trigonal CrO6TeY (space group #163)
functional: r2SCAN+U
mean electron mass: 1.30 electron masses

monoclinic K2PuScTe4 (space group #10)
functional: r2SCAN+rVV10
mean electron mass: 8.80 electron masses

YNbPd2Sn2 (space group Pmn21)
functional: r²SCAN
mean electron mass: 0.78 electron masses

trigonal Ge2NiO8Sr3 (space group #164)
functional: r2SCAN+U
mean electron mass: 5.60 electron masses

triclinic F4Ti (space group #2)
functional: r2SCAN+rVV10
mean electron mass: 27.00 electron masses

monoclinic MnSb2S4 (space group C2/m)
functional: r2SCAN+rVV10
mean electron mass: 0.49 electron masses

trigonal Cs3KO6Te2 (space group #164)
functional: r2SCAN+rVV10
mean electron mass: 1.50 electron masses

monoclinic FeMo2NaO8 (space group #15)
functional: r2SCAN+U
mean electron mass: 4.50 electron masses

tetragonal Br2I2PbTl2 (space group #139)
functional: r2SCAN+rVV10
mean electron mass: 0.31 electron masses

triclinic C8H8O4F2 (space group #2)
functional: r2SCAN+rVV10
mean electron mass: 2.20 electron masses

Cu2MgSnTe4 (space group I-42m)
functional: r2SCAN+rVV10
mean electron mass: 0.26 electron masses

monoclinic C4H7N9 (space group #14)
functional: r2SCAN+rVV10
mean electron mass: 7.20 electron masses

monoclinic Br5LiTh (space group #15)
functional: r2SCAN+rVV10
mean electron mass: 24.00 electron masses

CrZrNbO6 (space group P42nm)
functional: r2SCAN+U
mean electron mass: 1.50 electron masses

orthorhombic CaO10V4 (space group #25)
functional: r2SCAN+U
mean electron mass: 5.30 electron masses

orthorhombic F5MoNaORb2 (space group #42)
functional: r2SCAN+U
mean electron mass: 12.00 electron masses

monoclinic F6PbTc (space group #12)
functional: r²SCAN
mean electron mass: 45.00 electron masses

tetragonal AgInSe4Si (space group #82)
functional: r2SCAN+rVV10
mean electron mass: 0.22 electron masses

monoclinic O2Pb2RaTe (space group #11)
functional: r2SCAN+rVV10
mean electron mass: 0.53 electron masses

Na5UO5 (space group C2/m)
functional: r2SCAN+U
mean electron mass: 0.79 electron masses

KDyO2 (space group R-3m)
functional: r²SCAN
mean electron mass: 0.67 electron masses

rhombohedral Cu3SSe3Ta (space group #160)
functional: r²SCAN
mean electron mass: 1.10 electron masses

trigonal Cu3RbSe2 (space group #164)
functional: r2SCAN+rVV10
mean electron mass: 0.44 electron masses

monoclinic CaO8P2Sn (space group #12)
functional: r²SCAN
mean electron mass: 0.70 electron masses